Simulation summary

We ran phonons at Γ and the response to a field (r2SCAN) on Ag2GeS3 (space group Cmc21) and found that its static permittivity, as AMSET was given it is 10.3 and its polar phonon's effective energy is 27 meV.

We ran phonons at Γ and the response to a field (r2SCAN) on Cu2MgSiSe3S (space group Cm) and found that its static permittivity, as AMSET was given it is 9.0 and its polar phonon's effective energy is 37 meV.